r2SCAN+rVV10 predicts that Ta adatom on a freestanding 2H-WS2 monolayer (remark: the same atoms are lower as another defect; not checked against measurements) has a binding energy of the free neutral atom to the sheet (positive if bound) of 2.58 eV.
r2SCAN+rVV10 predicts that an adatom of Zr on free-standing monolayer 2H-MoTe2 (remark: the same atoms are lower as another defect; not checked against measurements) has a binding energy of the free neutral atom to the sheet (positive if bound) of 2.16 eV.
r2SCAN+rVV10 gives Cr adatom on a freestanding 1T-phase HfS2 monolayer (remark: not checked against measurements) a binding energy of the free neutral atom to the sheet (positive if bound) of 2.41 eV.
r2SCAN+rVV10 gives an adatom of H on free-standing monolayer ZrNCl (β) (remark: depends on the cell's size; a carrier spreads over the cell; the same atoms are lower as another defect; not checked against measurements) a binding energy of the free neutral atom to the sheet (positive if bound) of 0.09 eV.
HSE06 gives free-standing 2H-MoS2 monolayer with an Re interstitial inside the layer (remark: the same atoms are lower as another defect; not checked against measurements) a binding energy of the free neutral atom to the sheet (positive if bound) of 1.52 eV.
HSE06 gives Sc adatom on a freestanding 2H-MoSe2 monolayer (remark: the same atoms are lower as another defect; not checked against measurements) a binding energy of the free neutral atom to the sheet (positive if bound) of 1.20 eV.
r2SCAN+rVV10 predicts that an adsorbed Ni atom on free-standing monolayer 2H-WSe2 under 2% biaxial compressive strain (remark: not checked against measurements) has a binding energy of the free neutral atom to the sheet (positive if bound) of 2.48 eV.
HSE06 gives Al adatom on a freestanding GaTe monolayer (remark: the same atoms are lower as another defect; not checked against measurements) a binding energy of the free neutral atom to the sheet (positive if bound) of 0.89 eV.